We ran PBEsol + harmonic transition-state theory on rescaled r2SCAN geometries and vibrations on F migration by the interstitial mechanism in VN [P-6m2] (on the way F takes a site of N and pushes that atom out, in the slowest direction, nearly isotropic) (remark: not checked against measurements; a lower path may have been missed; most of the impurity would be trapped at vacancies, so a measured diffusivity would be lower) and found that its log10 of the diffusivity in m²/s (100 °C) is -56.8, its log10 of the diffusivity in m²/s (400 °C) is -34.0, its log10 of the diffusivity in m²/s (800 °C) is -23.4, its activation energy of diffusion (Arrhenius slope at 400 °C) is 3.80 eV and its log10 of the diffusion prefactor D0 in m²/s (400 °C) is -5.5.